Simulation summary

At the r2SCAN level, ThZr2O6 (P-31m) shows a B0 of 171 GPa.
At the r2SCAN+rVV10 level, AgAlF6 (R-3) shows a B0 of 55 GPa.
According to r2SCAN, Ru2TaSn (I4/mmm) has a B0 of 245 GPa.
According to r2SCAN, Hf5Co2Ni10 (Imm2) has a B0 of 178 GPa.